Simulation summary

CsTl3Mo2O8 (cesium thallium molybdenum oxide) (#164); r2SCAN+rVV10, without spin-orbit coupling, averaged at 300 K, over all directions; mean hole mass: 3.06 mₑ
Dy3CdO2(BH4)2Br4F (#143); r2SCAN+rVV10, averaged at 300 K; mean hole mass: 2.68 mₑ
B4 MgS; r2SCAN, averaged at 300 K, over all directions; mean hole mass: 1.30 mₑ
Ac6WO12 (R-3); r2SCAN+rVV10, without spin-orbit coupling, averaged at 300 K, over all directions; mean hole mass: 5.76 mₑ
SrPr2Sc2O7 (Cmc21); r2SCAN+rVV10, without spin-orbit coupling, averaged at 300 K, over all directions; mean hole mass: 1.91 mₑ
Cs2AgScF6 (Fm-3m); r2SCAN+rVV10, without spin-orbit coupling, averaged at 300 K, over all directions; mean hole mass: 4.41 mₑ
LiBiTiO4 (lithium bismuth titanium oxide) (#13); r2SCAN+rVV10, without spin-orbit coupling, averaged at 300 K, over all directions; mean hole mass: 1.91 mₑ
Ba2Sr4Cd3Mo3O18 (#147); r2SCAN+rVV10, without spin-orbit coupling, averaged at 300 K, over all directions; mean hole mass: 1.33 mₑ
AlGeAsO6 (#7); r2SCAN+rVV10, averaged at 300 K; mean hole mass: 2.89 mₑ
KLi2NbS4 (potassium lithium niobium sulfide) (#121); r2SCAN+rVV10, without spin-orbit coupling, averaged at 300 K, over all directions; mean hole mass: 1.87 mₑ
Rb2K2Bi2Si2O7(CO3)2 (#5); r2SCAN, without spin-orbit coupling, averaged at 300 K, over all directions; mean hole mass: 3.28 mₑ
Li2BeSiSe4 (#7); r2SCAN, averaged at 300 K, over all directions; mean hole mass: 0.86 mₑ
BeSiN2 (#19); r2SCAN, averaged at 300 K, over all directions; mean hole mass: 2.09 mₑ
GeSiSe4 (#82); r2SCAN+rVV10, without spin-orbit coupling, averaged at 300 K, over all directions; mean hole mass: 1.07 mₑ
α-GaO(OH); r2SCAN, averaged at 300 K, over all directions; mean hole mass: 4.28 mₑ
Zn2TiO4 (I-42d); r2SCAN+rVV10, averaged at 300 K; mean hole mass: 4.22 mₑ
Zn2Be8Se7S3 (#3); r2SCAN+rVV10, without spin-orbit coupling, averaged at 300 K, over all directions; mean hole mass: 0.60 mₑ
SrAg2Sn2Cl8 (strontium silver tin chloride) (#34); r2SCAN+rVV10, without spin-orbit coupling, averaged at 300 K, over all directions; mean hole mass: 2.91 mₑ
Ga2Ge2O7 (P21/c); r2SCAN, without spin-orbit coupling, averaged at 300 K, over all directions; mean hole mass: 3.35 mₑ
GeAs2O7 (#167); r2SCAN+rVV10, averaged at 300 K; mean hole mass: 4.98 mₑ
CsKAgNbS4 (#43); r2SCAN+rVV10, without spin-orbit coupling, averaged at 300 K, over all directions; mean hole mass: 3.13 mₑ
Sn(SO4)(SeO4) (#147); r2SCAN+rVV10, averaged at 300 K; mean hole mass: 14.63 mₑ
Tl4ZrO4 (thallium zirconium oxide) (#2); r2SCAN, without spin-orbit coupling, averaged at 300 K, over all directions; mean hole mass: 1.92 mₑ
InAsO4 (#14); r2SCAN+rVV10, averaged at 300 K; mean hole mass: 4.46 mₑ